Computed values

According to r2SCAN+D4, monoclinic HTeOF5 in P21, No. 4 has an E_latt of 60.7 kJ/mol.